DFT results

crystal & space group & theory & result & experiment \\
\hline
radium lanthanum iron oxide (RaLaFe$_{2}$O$_{5}$) & Pmm2 & r²SCAN & calculated density 7.38 g/cc; energy above the lowest-energy combination of other phases 46 meV atom⁻¹; E$_{coh}$ 5.68 eV/atom & - \\
cadmium indium tin oxide (Cd$_{2}$In$_{3}$Sn$_{3}$O$_{12}$) & I2$_{1}$2$_{1}$2$_{1}$ & r²SCAN & calculated density 6.99 g/cc; energy above the lowest-energy combination of other phases 48 meV atom⁻¹; E$_{coh}$ 4.34 eV/atom; total DOS at the Fermi energy 0.06 per eV per atom & - \\
indium aluminum nitride (InAlN$_{2}$) & Pna2$_{1}$ & r²SCAN & calculated density 5.54 g/cc; energy above the lowest-energy combination of other phases 14 meV atom⁻¹; E$_{coh}$ 4.74 eV/atom & - \\
Y2C3 & I-43d & r²SCAN & calculated density 5.07 g/cc; energy above the lowest-energy combination of other phases 70 meV atom⁻¹; E$_{coh}$ 6.61 eV/atom; total DOS at the Fermi energy 0.24 per eV per atom & density = 5.09 g/cm³ (Pu2C3 type, X-ray density; prepared at 70 kbar, 1300 C, X-ray diffraction) \\
Co3CuSi8 & Pm-3m & r²SCAN & calculated density 5.03 g/cc; energy above the lowest-energy combination of other phases 12 meV atom⁻¹; E$_{coh}$ 4.92 eV/atom; total DOS at the Fermi energy 0.17 per eV per atom & - \\
Ir3ErB2 & P6/mmm, #191 & r²SCAN & calculated density 16.01 g/cc; energy above the lowest-energy combination of other phases 5 meV atom⁻¹; total DOS at the Fermi energy 0.28 per eV per atom & Ir3ErB2 (C2/m): density = 16.16 g/cm³ (calculated from unit cell, X-ray diffraction) \\
Fe4Co3B2 & P4/mmm & r²SCAN & calculated density 7.88 g/cc; energy above the lowest-energy combination of other phases 127 meV atom⁻¹; E$_{coh}$ 5.14 eV/atom; total DOS at the Fermi energy 0.60 per eV per atom & - \\
NaTh2B3N6 & C2/c & PBEsol & calculated density 6.97 g/cc & - \\
tantalum nickel boride (Ta$_{3}$NiB$_{5}$) & P$\bar{6}$2m & r²SCAN & calculated density 12.31 g/cc; E$_{coh}$ 7.32 eV/atom; total DOS at the Fermi energy 0.117 per eV per atom & - \\
ZnS2 & Pa-3 & r²SCAN & calculated density 4.09 g/cc; energy above the lowest-energy combination of other phases 145 meV atom⁻¹; E$_{coh}$ 2.97 eV/atom & - \\